Simulation summary

Q: What does PBE+D3 give for InGa2N3 (space group Imm2)?
A: The cell volume per atom is 13 A^3/atom.

Q: What does PET-MAD-S 1.6 (machine-learned potential) give for Si5Ge2CSn2 (space group Imm2)?
A: The cell volume per atom is 21 A^3/atom.